Simulation summary

Cd4In2AsPN8 (Pm, no. 6); DFT-HSE06; average Cd-site bond length (4 nearest neighbors): 2.254 Å
Ca3Cd2Ge4 (C2/m, no. 12); DFT-r2SCAN; average Cd-site bond length (4 nearest neighbors): 2.784 Å
Ca4Ni4Cd (C2/m, no. 12); DFT-r2SCAN; average Cd-site bond length (4 nearest neighbors): 2.608 Å